{"compound": "Y2NiGa2", "space_group": "C2/m", "method": "r2SCAN meta-GGA", "absorption of a small sphere in water (400 to 700 nm) [μm²/μm³]": 21, "absorption of a small sphere in water (700 to 1350 nm) [μm²/μm³]": 6.2}
{"compound": "NbCrCo", "space_group": "#74", "method": "r2SCAN meta-GGA", "absorption of a small sphere in water (400 to 700 nm) [μm²/μm³]": 9.3, "absorption of a small sphere in water (700 to 1350 nm) [μm²/μm³]": 3.3}
{"compound": "Cs2Gd2Bi2S", "space_group": "I4/mmm", "method": "r2SCAN+rVV10", "absorption of a small sphere in water (400 to 700 nm) [μm²/μm³]": 13, "absorption of a small sphere in water (700 to 1350 nm) [μm²/μm³]": 3.6}
{"compound": "Ni2SiP", "space_group": "#14", "method": "r2SCAN meta-GGA", "absorption of a small sphere in water (400 to 700 nm) [μm²/μm³]": 17, "absorption of a small sphere in water (700 to 1350 nm) [μm²/μm³]": 7.3}
{"compound": "MgCuAuGa", "space_group": "#216", "method": "r2SCAN meta-GGA", "absorption of a small sphere in water (400 to 700 nm) [μm²/μm³]": 10, "absorption of a small sphere in water (700 to 1350 nm) [μm²/μm³]": 6.0}
{"compound": "SrLa3O4Se3", "space_group": "#38", "method": "r2SCAN meta-GGA", "absorption of a small sphere in water (400 to 700 nm) [μm²/μm³]": 20, "absorption of a small sphere in water (700 to 1350 nm) [μm²/μm³]": 2.3}
{"compound": "LaPt6B2", "space_group": "#191", "method": "r2SCAN meta-GGA", "absorption of a small sphere in water (400 to 700 nm) [μm²/μm³]": 16, "absorption of a small sphere in water (700 to 1350 nm) [μm²/μm³]": 7.6}
{"compound": "YMgRh2", "space_group": "#225", "method": "r2SCAN meta-GGA", "absorption of a small sphere in water (400 to 700 nm) [μm²/μm³]": 24, "absorption of a small sphere in water (700 to 1350 nm) [μm²/μm³]": 5.2}
{"compound": "Y2Rh3CuSi4", "space_group": "#115", "method": "r2SCAN meta-GGA", "absorption of a small sphere in water (400 to 700 nm) [μm²/μm³]": 26, "absorption of a small sphere in water (700 to 1350 nm) [μm²/μm³]": 5.3}
{"compound": "TiZn", "space_group": "#51", "method": "r2SCAN meta-GGA", "absorption of a small sphere in water (400 to 700 nm) [μm²/μm³]": 15, "absorption of a small sphere in water (700 to 1350 nm) [μm²/μm³]": 4.8}
{"compound": "Pd8Ga2As", "space_group": "C2/m", "method": "r2SCAN meta-GGA", "absorption of a small sphere in water (400 to 700 nm) [μm²/μm³]": 18, "absorption of a small sphere in water (700 to 1350 nm) [μm²/μm³]": 5.7}
{"compound": "ZrMoGa", "space_group": "Imma", "method": "r2SCAN meta-GGA", "absorption of a small sphere in water (400 to 700 nm) [μm²/μm³]": 13, "absorption of a small sphere in water (700 to 1350 nm) [μm²/μm³]": 4.0}
{"compound": "SrCaAuZn", "space_group": "#38", "method": "r2SCAN meta-GGA", "absorption of a small sphere in water (400 to 700 nm) [μm²/μm³]": 42, "absorption of a small sphere in water (700 to 1350 nm) [μm²/μm³]": 5.2}
{"compound": "HfTi2Ga4", "space_group": "#139", "method": "r2SCAN meta-GGA", "absorption of a small sphere in water (400 to 700 nm) [μm²/μm³]": 13, "absorption of a small sphere in water (700 to 1350 nm) [μm²/μm³]": 5.8}
{"compound": "Sc8Si3AsTe4", "space_group": "#166", "method": "r2SCAN meta-GGA", "absorption of a small sphere in water (400 to 700 nm) [μm²/μm³]": 15, "absorption of a small sphere in water (700 to 1350 nm) [μm²/μm³]": 4.5}
{"compound": "Ba2MgAu", "space_group": "#38", "method": "r2SCAN meta-GGA", "absorption of a small sphere in water (400 to 700 nm) [μm²/μm³]": 43, "absorption of a small sphere in water (700 to 1350 nm) [μm²/μm³]": 5.5}